{"compound": "aqueous cleavage of the Si-Si bond of SiH2(NH2)-SiH3 (a cluster model of silicon-rich nitride) by OH⁻", "system": "3 additional explicit H₂O, etchant at 1 mol L⁻¹, associative reaction path", "method": "ωB97M-V/SMD//B3LYP-D4", "remark": "this method missed its lab check", "largest free energy barrier at 25 °C measured from the reactants or any preceding minimum [kJ/mol]": 37.8, "log10 of the pseudo-first-order Eyring rate constant per bond in s⁻¹ at 25 °C and 1 mol/L etchant": 6.2, "log10 of the bimolecular Eyring rate constant per bond (L mol⁻¹ s⁻¹, 25 °C, dilute limit)": 6.2}
{"compound": "H3PO4-mediated Si–O bond scission in the SiO2 model cluster Si(OSiH3)(OH)2-OSiH3 in water", "system": "microsolvated with 1 extra explicit H₂O, c(etchant) = 1 mol L⁻¹, associative mechanism, an alternative to the lowest path found", "method": "LC-ωPBE-D3(BJ)/SMD//B3LYP-D4", "remark": "this method missed its lab check; a structure keeps a stray imaginary mode", "largest free energy barrier at 25 °C measured from the reactants or any preceding minimum [kJ/mol]": 79.8}
{"compound": "Si–N bond cleavage in the silicon nitride cluster model Si(NHSiH3)(NH2)2-NH2 by two HF molecules in aqueous solution", "system": "associative reaction path, 1 M etchant as a preformed complex, 3 added explicit waters", "method": "LC-ωPBE-D3(BJ)/SMD//B3LYP-D4", "remark": "this method missed its lab check; ωB97M-V's Si-N barriers are far below those from measured etch rates", "Gibbs free energy barrier at 25 °C (largest rise from the reactants or any preceding minimum, including off-path minima) [kJ/mol]": 45.0, "log10 of the pseudo-first-order Eyring rate constant per bond in s⁻¹ at 25 °C and 1 mol/L preassociated etchant": 4.9}
{"compound": "the aqueous cleavage of the Sc-O bond of Sc(OH)2(H2O)-OSc(OH)2(H2O) (a cluster model of Sc2O3) by H3PO4", "system": "3 further explicit waters, etchant at 1 mol/L, a path on which the metal first binds the new group", "method": "ωB97M-V/SMD//B3LYP-D4", "remark": "this method missed its lab check; the metal has fewer neighbors than in many solids, so may react far more easily than its film; the metal may hold too few waters; ωB97M-V's barriers on metals are below measured ones; forms with a further bridge, which can be much lower, were left out", "Gibbs free energy barrier at 25 °C (largest rise from the reactants or any preceding minimum, including off-path minima) [kJ/mol]": 47.1, "log10 of the pseudo-first-order Eyring rate constant per bond in s⁻¹ at 25 °C and 1 mol/L etchant": 4.5}